| Crystal | Case | Theory | Remark | Result |
|---|---|---|---|---|
| interstitial Cl in non-crystalline In2O3 | averaged over sites, Fermi level at EC, chemical potential from ½Cl2 | DD-PBE0 | a learned potential made the glass; not checked against measurements | formation energy of the defect in the -1 charge state -0.55 eV |
| O vacancy near the amorphous-Al2O3/bixbyite-In2O3(001) interface | 1.1 Å into the amorphous Al2O3 from interface 2, at a site bonded to 3 Al + 1 In, Fermi level at the VBM of bixbyite In2O3, against O2 molecules | HISS | one site in one model; a nearby site is lower; a lower state of another sort isn't counted; not converged with the cell's size; a lower structure may be missing; not checked against measurements | formation energy, charge state +2 -3.30 eV |
| Al(CH3)/C-covered γ-TiAl(110) (Al-terminated, 11.0 C/nm²) | 1.37 nm² of surface per periodic cell | RPBE//rev-vdW-DF2 | the same calculation in rev-vdW-DF2 missed its lab check on clean surfaces; the surface itself rearranges; the layer rearranges into a lower form than its reference; may include a further rebuilding of the surface | formation energy (reference species: Al(s), CH4(g), H2(g)) -0.68 eV; adsorption energy penalty vs. the clean surface (positive = weaker binding) -0.65 eV |
| Si monovacancy near the interface between SiO2 and Si(111) | distance to interface 2: 1.5 Å, within Si, site coordination: 4 Si, Fermi level: Si VBM, reference phase: Si | HISS | one site in one model; includes a wider rearrangement of the stack; the carrier is trapped on other atoms nearby; not checked against measurements | formation energy, charge state -1 5.20 eV |